DFT results

| Compound | Space group | System | Method | a-axis length [angstrom] | b-axis length [angstrom] | c-axis length [angstrom] | Density ρ [g/cm³] | Mean distance to the closest neighbouring atom [angstrom] |
|---|---|---|---|---|---|---|---|---|
| LaPdPtGe2 | F222 | I-4m2 order | r2SCAN meta-GGA | 6.215 | 6.218 | 10.11 | 9.955 | 2.696 |